Simulation summary

V6GaP in Pm-3, cubic by DFT (r2SCAN) -> real part of the dielectric function at 633 nm 2.8, ε″(633 nm) 32
La3Au2N in Cmcm by DFT (r2SCAN) -> real part of the dielectric function at 633 nm -3.7, ε″(633 nm) 8.8
Y6SnP3S2 in C2/m, monoclinic by DFT (r2SCAN) -> real part of the dielectric function at 633 nm 4.3, ε″(633 nm) 6.0
Nb2Ni2Al in Cmmm, orthorhombic by DFT (r2SCAN) -> real part of the dielectric function at 633 nm 3.8, ε″(633 nm) 27
Y6Ag5Ge in Cmmm, orthorhombic by DFT (r2SCAN) -> real part of the dielectric function at 633 nm -1.9, ε″(633 nm) 11
Zr2TiAl3 in P6_3/mmc, hexagonal by DFT (r2SCAN) -> real part of the dielectric function at 633 nm 0.76, ε″(633 nm) 19
Pd12In3Ga in P4/mmm, tetragonal by DFT (r2SCAN) -> real part of the dielectric function at 633 nm -12, ε″(633 nm) 31
Sr2Au5Al in I4mm by DFT (r2SCAN) -> real part of the dielectric function at 633 nm -4.5, ε″(633 nm) 21
La2NSe in R-3m, rhombohedral by DFT (r2SCAN) -> real part of the dielectric function at 633 nm 2.0, ε″(633 nm) 1.6
SrAuIn5 in P4/mmm, tetragonal by DFT (r2SCAN) -> real part of the dielectric function at 633 nm -19, ε″(633 nm) 21
Ni3Ge in Fm-3m by DFT (r2SCAN) -> real part of the dielectric function at 633 nm -3.9, ε″(633 nm) 13
YAg4Si2 in Cmmm, orthorhombic by DFT (r2SCAN) -> real part of the dielectric function at 633 nm -4.5, ε″(633 nm) 10
CaMg3Ga2 in Immm, orthorhombic by DFT (r2SCAN) -> real part of the dielectric function at 633 nm -6.8, ε″(633 nm) 35
La4YBi5 in I4/m, tetragonal by r²SCAN+rVV10 -> real part of the dielectric function at 633 nm 10, ε″(633 nm) 10
titanium monoantimonide in P6_3/mmc, hexagonal by DFT (r2SCAN) -> real part of the dielectric function at 633 nm 8.5, ε″(633 nm) 16
LaZn11Al in C2/m by DFT (r2SCAN) -> real part of the dielectric function at 633 nm -16, ε″(633 nm) 47
MgTaN2 in P4/mmm, tetragonal by DFT (r2SCAN) -> real part of the dielectric function at 633 nm -4.8, ε″(633 nm) 0.82
TaCoAu in I4mm, tetragonal by DFT (r2SCAN) -> real part of the dielectric function at 633 nm 22, ε″(633 nm) 29
Y2VNi9 in P4/mmm by DFT (r2SCAN) -> real part of the dielectric function at 633 nm 9.5, ε″(633 nm) 35
LaRhIrSnP in P4/nmm, tetragonal by DFT (r2SCAN) -> real part of the dielectric function at 633 nm 5.6, ε″(633 nm) 19
PaOsSn in P-62m, hexagonal by DFT (r2SCAN) -> real part of the dielectric function at 633 nm 18, ε″(633 nm) 23
Y4Mg3Bi in R-3m, rhombohedral by DFT (r2SCAN) -> real part of the dielectric function at 633 nm -5.7, ε″(633 nm) 17
Ba3Cu in P4/mmm, tetragonal by DFT (r2SCAN) -> real part of the dielectric function at 633 nm -4.1, ε″(633 nm) 11
Ni4Cu5 in I4/mmm by DFT (r2SCAN) -> real part of the dielectric function at 633 nm -9.7, ε″(633 nm) 17